1. Ga4IrNiSc2 (space group Amm2, #38): DFT-r2SCAN interband ε2 (0.5 eV) 64, interband ε2 (0.75 eV) 29, interband ε2 (1 eV) 23, interband ε2 (1.25 eV) 26, interband ε2 (1.5 eV) 22, interband ε2 (2 eV) 19
2. Mg3GeN (space group Pm-3m, #221): DFT-r2SCAN interband ε2 (0.5 eV) 38, interband ε2 (0.75 eV) 31, interband ε2 (1 eV) 24, interband ε2 (1.25 eV) 9.7, interband ε2 (1.5 eV) 4.4, interband ε2 (2 eV) 3.1
3. Fe5Zn4 (space group I4/mmm): DFT-r2SCAN interband ε2 (0.5 eV) 81, interband ε2 (0.75 eV) 44, interband ε2 (1 eV) 31, interband ε2 (1.25 eV) 25, interband ε2 (1.5 eV) 21, interband ε2 (2 eV) 15
4. RuSc3Si3 (space group Pnma, #62): DFT-r2SCAN interband ε2 (0.5 eV) 54, interband ε2 (0.75 eV) 41, interband ε2 (1 eV) 28, interband ε2 (1.25 eV) 25, interband ε2 (1.5 eV) 19, interband ε2 (2 eV) 18
5. GaZn2Ca2 (space group C2/c, #15): DFT-r2SCAN interband ε2 (3 eV) 6.4, interband ε2 (5 eV) 4.6
6. Al5V2Ge5 (space group Cmcm, #63): DFT-r2SCAN interband ε2 (0.5 eV) 57, interband ε2 (0.75 eV) 38, interband ε2 (1 eV) 36, interband ε2 (1.25 eV) 31, interband ε2 (1.5 eV) 26, interband ε2 (2 eV) 28
7. NiCuCa2N2 (space group Pmmm, #47): DFT-r2SCAN interband ε2 (0.5 eV) 1.3, interband ε2 (0.75 eV) 1.6, interband ε2 (1 eV) 4.1, interband ε2 (1.25 eV) 4.0, interband ε2 (1.5 eV) 4.1, interband ε2 (2 eV) 4.6
8. CuZr2As (space group P2_1/m, #11): DFT-r2SCAN interband ε2 (3 eV) 14, interband ε2 (5 eV) 10
9. Rh9Sc2Y (space group R-3m, #166): DFT-r2SCAN interband ε2 (3 eV) 17, interband ε2 (5 eV) 8.3
10. GaZnV4C2 (space group P-6m2, #187): DFT-r2SCAN interband ε2 (0.5 eV) 53, interband ε2 (0.75 eV) 41, interband ε2 (1 eV) 39, interband ε2 (1.25 eV) 29, interband ε2 (1.5 eV) 22, interband ε2 (2 eV) 19
11. Sn4AlMg3Sr2 (space group P-4m2, #115): DFT-r2SCAN interband ε2 (0.5 eV) 22, interband ε2 (0.75 eV) 8.8, interband ε2 (1 eV) 8.7, interband ε2 (1.25 eV) 8.8, interband ε2 (1.5 eV) 10, interband ε2 (2 eV) 20
12. Cu3PdSc4 (space group P4/mmm, #123): DFT-r2SCAN interband ε2 (0.5 eV) 45, interband ε2 (0.75 eV) 32, interband ε2 (1 eV) 16, interband ε2 (1.25 eV) 8.1, interband ε2 (1.5 eV) 5.9, interband ε2 (2 eV) 6.3
13. PdIrCaGe2 (space group I-4m2, #119): DFT-r2SCAN interband ε2 (3 eV) 9.0, interband ε2 (5 eV) 6.2
14. In2PtRh3La2 (space group P3m1, #156): DFT-r2SCAN interband ε2 (0.5 eV) 74, interband ε2 (0.75 eV) 55, interband ε2 (1 eV) 33, interband ε2 (1.25 eV) 30, interband ε2 (1.5 eV) 21, interband ε2 (2 eV) 18
15. Ni3TiSc2 (space group Immm, #71): DFT-r2SCAN interband ε2 (3 eV) 18, interband ε2 (5 eV) 7.5
16. Hf4C2S (space group R-3m, #166): DFT-r2SCAN interband ε2 (0.5 eV) 11, interband ε2 (0.75 eV) 14, interband ε2 (1 eV) 35, interband ε2 (1.25 eV) 31, interband ε2 (1.5 eV) 28, interband ε2 (2 eV) 14
17. Zn4Ca3Si2 (space group C2/m, #12): DFT-r2SCAN interband ε2 (0.5 eV) 13, interband ε2 (0.75 eV) 11, interband ε2 (1 eV) 13, interband ε2 (1.25 eV) 28, interband ε2 (1.5 eV) 27, interband ε2 (2 eV) 17
18. HfZr3In2C2 (space group P3m1): DFT-r2SCAN interband ε2 (0.5 eV) 21, interband ε2 (0.75 eV) 22, interband ε2 (1 eV) 26, interband ε2 (1.25 eV) 18, interband ε2 (1.5 eV) 18, interband ε2 (2 eV) 18
19. ThFe2Ge2 (space group I4/mmm): DFT-r2SCAN interband ε2 (0.5 eV) 51, interband ε2 (0.75 eV) 38, interband ε2 (1 eV) 32, interband ε2 (1.25 eV) 24, interband ε2 (1.5 eV) 22, interband ε2 (2 eV) 21
20. GaRhMg2Ba (space group P4/mmm, #123): DFT-r2SCAN interband ε2 (0.5 eV) 11, interband ε2 (0.75 eV) 13, interband ε2 (1 eV) 8.4, interband ε2 (1.25 eV) 6.5, interband ε2 (1.5 eV) 7.8, interband ε2 (2 eV) 12
21. InAuPtRh (space group F-43m, #216): DFT-r2SCAN interband ε2 (3 eV) 12, interband ε2 (5 eV) 7.2
22. Pd7InBi2 (space group I4/mmm): DFT-r2SCAN interband ε2 (3 eV) 10, interband ε2 (5 eV) 5.6
23. K6InO4 (space group P63mc): DFT-r2SCAN interband ε2 (3 eV) 0.11, interband ε2 (5 eV) 1.2
24. PdNiYSi2 (space group I-4m2, #119): DFT-r2SCAN interband ε2 (0.5 eV) 45, interband ε2 (0.75 eV) 42, interband ε2 (1 eV) 28, interband ε2 (1.25 eV) 16, interband ε2 (1.5 eV) 13, interband ε2 (2 eV) 9.4
25. Mg3La (space group P6_3/mmc, #194): DFT-r2SCAN interband ε2 (3 eV) 7.6, interband ε2 (5 eV) 5.5
26. AuNi4Dy (space group F-43m, #216): DFT-r2SCAN interband ε2 (0.5 eV) 63, interband ε2 (0.75 eV) 47, interband ε2 (1 eV) 51, interband ε2 (1.25 eV) 41, interband ε2 (1.5 eV) 39, interband ε2 (2 eV) 24
27. ZnZr2C (space group R-3m, #166): DFT-r2SCAN interband ε2 (3 eV) 16, interband ε2 (5 eV) 9.1
28. Ba3Pd7Al2 (space group R-3m): DFT-r2SCAN interband ε2 (3 eV) 10, interband ε2 (5 eV) 6.1
29. AuLa5Se4 (space group Immm, #71): r2SCAN+rVV10 interband ε2 (3 eV) 3.3, interband ε2 (5 eV) 6.6
30. Ru3Ta (space group Pnma, #62): DFT-r2SCAN interband ε2 (3 eV) 28, interband ε2 (5 eV) 13
31. AgPoBr4 (space group Cccm, #66): r2SCAN+rVV10 interband ε2 (3 eV) 2.4, interband ε2 (5 eV) 2.6
32. C16H8Br6IS12 (space group P-1, #2): r2SCAN+rVV10 interband ε2 (0.5 eV) 0.73, interband ε2 (0.75 eV) 1.8, interband ε2 (1 eV) 1.0, interband ε2 (1.25 eV) 2.5, interband ε2 (1.5 eV) 0.19, interband ε2 (2 eV) 0.18